Simulation summary

Calculations on Mg on Si sites at the (211) twin boundary in C11b WSi2 (substituting for Si 1.2 Å from the boundary plane, one solute atom per 0.85 nm²) with r²SCAN (remark: not checked against measurements) yield a segregation energy from a substitutional site in bulk WSi2 (negative if bound) of -0.06 eV.